Computed values

- bare (111)-oriented copper surface, Si atom (in SiH2; bonded to 2 H, and to 3 Cu of the surface) of the adsorbed product of the step SiH3* → SiH2* + H* (earlier: SiH4 dissociates at its bond to H), areal coverage of 1.14 per square nanometer: r2SCAN+rVV10 (remark: the product may have lower forms) shortest Si–H bond length 1.49 angstrom, longest Si–H bond 1.61 angstrom, shortest Si(adsorbate)–Cu(surface) bond length 2.26 angstrom, length of the longest bond from silicon to surface copper 2.31 angstrom, perpendicular height above the outermost heavy atom of the adsorbate-free substrate 1.7 angstrom
- bare β-Si3N4 (0001) surface, Si atom (bonded to 3 H and Si; 2.1 Å above the adsorbate-free surface's top heavy atom) of intact adsorbed Si2H6, areal coverage of 0.67 per square nanometer: r2SCAN+rVV10 (remark: the surface is metastable, as it has a lower form; at best metastable, as a reacted form is lower) shortest Si–H bond length 1.47 angstrom, longest Si–H bond 1.56 angstrom, d_Si-Si 2.33 angstrom
- bare monoclinic HfO2(-111), Si atom (in SiH3; bonded to 3 H, and to O of the surface) of reacted SiH3Cl (split into SiH3 (on O) and Cl (on Hf)), coverage 0.76 per nm²: r2SCAN+rVV10 (remark: other products may be lower) shortest Si–H bond length 1.48 angstrom, longest Si–H bond 1.49 angstrom, interatomic distance of the Si-O bond (adsorbate to substrate) 1.64 angstrom, perpendicular height above the outermost heavy atom of the adsorbate-free substrate 1.5 angstrom